With r²SCAN+rVV10, we obtain for polar orthorhombic (Pca21) Hf0.5Zr0.5O2 with Lu on 6.25% of the cation sites and compensating vacancies on 1.56% of the O sites (stress-free, one quasi-random Hf15Zr15Lu2O63 cell) an average volume per cation of 33.74 Å3 and a mean displacement of the anions along the polar axis from the cubic fluorite positions of 0.273 Å.
With r²SCAN+rVV10, we obtain for wurtzite Al0.75Sc0.25N with Ga on 16.7% of the cation sites ((0001) film at +3% biaxial strain, one quasi-random Al28Sc12Ga8N48 cell) an average volume per cation of 23.41 Å3, a c/a lattice parameter ratio of 1.471, a mean dimensionless internal parameter, u of 0.4032 and a mean of the two in-plane normal stresses (positive in tension) of 9.2 GPa.
With r²SCAN+rVV10, we obtain for tetragonal Hf0.5Zr0.5O2 in P42/nmc with La at 3.12% and Sc at 3.12% of the cation sites and O vacancies at 1.56% of the O sites for charge neutrality (stress-free, one quasi-random Hf15Zr15LaScO63 cell) (remark: the tetragonal cell is distorted, and is tetragonal only on average) an average volume per cation of 33.67 Å3.
With r²SCAN+rVV10, we obtain for wurtzite GaN with Lu on 8.33% of the cation sites (stress-free, one quasi-random Ga44Lu4N48 cell, uniform polarization reversal through the layered hexagonal structure) a cell volume per cation at the saddle point of 22.84 Å3, a c/a ratio at the transition state of 1.397 and a theoretical band gap (at the transition state) of 1.8 eV.